HfSiC₂ (space group #156) was studied in PBEsol, where its me* equals 0.34 m₀.

Within r2SCAN, cobalt platinum silicide (CoPtSi₂) (space group #99) (remark: doubtful: it includes the strain energy of another functional's geometry) is found to have a ΔHf of -0.40 eV per atom.

Within GW (G0W0 from PBE), potassium sodium iodide (KNaI₂) (space group #166) (+1.5% biaxial strain in the (0001) plane) is found to have a calculated minimum direct band gap of 5.833 eV.

Within LDA, MgGeO₂ (space group #8) is found to have a me* of 0.88 m₀.

Within RPBE, a two-dimensional crystal of iron(II) bromide (FeBr₂) is found to have a work function of 5.19 eV.

Within PBEsol, Th₂N₂BrCl (space group #11) (-3% biaxial strain in the (001) plane) is found to have a V/N of 18.9 Å³/atom.

Within r2SCAN, Eu₃STe₂ (space group #164) is found to have a net magnetization of 3.50 μ_B/atom.

CuScPCl (space group R3m) (on the lattice of CuScAsCl) was studied in LDA, where its mean carrier speed at the Fermi energy equals 1.898 10⁵ m/s and its highest spin moment of any atom equals 0.000 μ_B.